Simulation summary

[HSE06 on r2SCAN geometries] amorphous gallium-zinc oxide (5:1 Ga:Zn), Ga atom (bonded to 4 O; 3.07 Å from the defect) at interstitial H (charge -1; as H on metal; nearest metals Ga at 1.7 Å, Ga at 2.0 Å, Ga at 2.5 Å, Zn at 2.9 Å and Ga at 3.1 Å) (remark: such values missed their lab check; a learned potential made the glass; usually not the lowest form at this charge): ⁷¹Ga QCC (C_Q) = 27.6 MHz
[LAK on r2SCAN geometries] a-InGaZnO4 obtained at a quenching rate of 270 K ps⁻¹, Ga atom (bonded to 4 O and 1 H; to 4 O without the defect; 1.75 Å from the defect) at an O vacancy holding one H (charge +1; as H on metal; the missing O was bonded to 1 In and 2 Ga; nearest metals Ga at 1.8 Å, Ga at 2.0 Å, In at 2.5 Å, In at 3.2 Å and Zn at 3.2 Å) (remark: such values missed their lab check; a learned potential made the glass; includes a lasting rearrangement of the glass): ⁷¹Ga QCC (C_Q) = -32.4 MHz
[LAK on r2SCAN geometries] amorphous gallium-zinc oxide (1:2 Ga:Zn), Ga atom (bonded to 4 O; 3.16 Å from the defect) at an O vacancy holding two H (charge 0; as two H on metals; the missing O was bonded to 2 Ga and 1 Zn; nearest metals Ga at 1.8 Å, Zn at 2.0 Å, Zn at 2.5 Å, Zn at 2.6 Å and Zn at 3.5 Å) (remark: such values missed their lab check; a learned potential made the glass; includes a lasting rearrangement of the glass): ⁷¹Ga QCC (C_Q) = 15.0 MHz
[DFT-r2SCAN] a-InGaZnO (In:Ga:Zn = 1:2:1), Ga atom (bonded to 6 O; to 5 O without the defect; 3.80 Å from the defect) at an O vacancy holding one H (charge +1; as H on metal; the missing O was bonded to 1 In, 1 Ga and 1 Zn; nearest metals Ga at 1.8 Å, In at 2.1 Å, Zn at 2.5 Å, Ga at 2.8 Å and Zn at 3.4 Å) (remark: such values missed their lab check; a learned potential made the glass): ⁷¹Ga QCC (C_Q) = 4.4 MHz, electric field gradient asymmetry parameter = 0.57
[LAK on r2SCAN geometries] a-InGaZnO (In:Ga:Zn = 1:4:1), Ga atom (bonded to 5 O at 1.87 to 2.02 Å), defect-free, melt-quenched sample 2 (remark: such values missed their lab check; a learned potential made the glass): ⁷¹Ga QCC (C_Q) = -16.9 MHz
[LAK on r2SCAN geometries] a-InGaZnO (In:Ga:Zn = 2:2:1), Ga atom (bonded to 5 O; 2.70 Å from the defect) at interstitial H (charge -1; as a hydroxyl; nearest metals Ga at 2.3 Å, In at 2.6 Å, In at 2.7 Å, Ga at 2.7 Å and In at 2.9 Å) (remark: such values missed their lab check; a learned potential made the glass; the structure isn't a minimum in HSE06; metals trap two of the electrons, and in HSE06 such forms are almost never as stable as charge +1): ⁷¹Ga QCC (C_Q) = 13.2 MHz
[DFT-r2SCAN] amorphous In-Ga-Zn oxide (In:Ga:Zn = 1:1:2), Ga atom (bonded to 4 O; 3.39 Å from the defect) at an O vacancy (charge 0; the missing O was bonded to 1 In and 2 Ga; nearest metals Ga at 1.5 Å, Ga at 1.6 Å, In at 2.3 Å, Zn at 3.1 Å and Ga at 3.4 Å) (remark: such values missed their lab check; a learned potential made the glass): ⁷¹Ga QCC (C_Q) = 18.6 MHz, electric field gradient asymmetry parameter = 0.38
[r2SCAN with semicore states] Ga2O3 in the amorphous state, Ga atom (bonded to 4 O at 1.82 to 1.92 Å), defect-free, melt-quenched sample 4 (remark: such values missed their lab check; a learned potential made the glass; the sign means little, as η is near 1): ⁷¹Ga QCC (C_Q) = -21.4 MHz
[HSE06 on r2SCAN geometries] amorphous In-Ga-Zn oxide (In:Ga:Zn = 1:3:6), Ga atom (bonded to 4 O at 1.80 to 1.90 Å), defect-free, quenched sample 4 (remark: such values missed their lab check; a learned potential made the glass): ⁷¹Ga QCC (C_Q) = -14.7 MHz
[DFT-r2SCAN] amorphous indium-gallium oxide (1:1 In:Ga), Ga atom (bonded to 5 O at 1.86 to 2.22 Å), defect-free, melt-quenched sample 4 (remark: such values missed their lab check; a learned potential made the glass): ⁷¹Ga QCC (C_Q) = -19.2 MHz, electric field gradient asymmetry parameter = 0.26
[DFT-r2SCAN] a-InGaZnO (In:Ga:Zn = 4:2:3), Ga atom (bonded to 4 O; 3.65 Å from the defect) at an O vacancy (charge 0; the missing O was bonded to 3 In; nearest metals In at 1.5 Å, In at 2.1 Å, In at 2.5 Å, Zn at 2.8 Å and Zn at 3.3 Å) (remark: such values missed their lab check; a learned potential made the glass): ⁷¹Ga QCC (C_Q) = 16.4 MHz, electric field gradient asymmetry parameter = 0.89
[LAK on r2SCAN geometries] a-InGaZnO (In:Ga:Zn = 2:1:1), Ga atom (bonded to 4 O; 3.28 Å from the defect) at interstitial H (charge -1; as a hydroxyl; nearest metals In at 2.4 Å, In at 2.6 Å, Zn at 2.6 Å, In at 2.6 Å and In at 3.3 Å) (remark: such values missed their lab check; a learned potential made the glass; it may ionize in a larger cell; metals trap two of the electrons, and in HSE06 such forms are almost never as stable as charge +1): ⁷¹Ga QCC (C_Q) = 12.2 MHz
[HSE06 on r2SCAN geometries] a-InGaZnO (In:Ga:Zn = 1:3:2), Ga atom (bonded to 4 O; 3.73 Å from the defect) at interstitial H (charge -1; as H on metal; nearest metals Zn at 1.7 Å, Zn at 1.7 Å, Ga at 2.8 Å, Ga at 3.0 Å and Ga at 3.4 Å) (remark: such values missed their lab check; a learned potential made the glass; usually not the lowest form at this charge): ⁷¹Ga QCC (C_Q) = 16.5 MHz
[HSE06 on r2SCAN geometries] amorphous gallium-zinc oxide (2:1 Ga:Zn), Ga atom (bonded to 5 O; to 4 O without the defect; 3.70 Å from the defect) at an O vacancy holding one H (charge +1; as H on metal; the missing O was bonded to 3 Ga; nearest metals Ga at 1.8 Å, Ga at 2.0 Å, Ga at 2.3 Å, Ga at 3.3 Å and Zn at 3.4 Å) (remark: such values missed their lab check; a learned potential made the glass): ⁷¹Ga QCC (C_Q) = -16.7 MHz
[DFT-r2SCAN] amorphous In-Ga-Zn oxide (In:Ga:Zn = 3:2:1), Ga atom (bonded to 4 O at 1.85 to 1.90 Å), defect-free, quenched sample 2 (remark: such values missed their lab check; a learned potential made the glass): ⁷¹Ga QCC (C_Q) = 10.7 MHz, electric field gradient asymmetry parameter = 0.53
[HSE06 on r2SCAN geometries] amorphous gallium-zinc oxide (1:1 Ga:Zn), Ga atom (bonded to 4 O at 1.81 to 1.90 Å), defect-free, melt-quenched sample 2 (remark: such values missed their lab check; a learned potential made the glass): ⁷¹Ga QCC (C_Q) = 25.4 MHz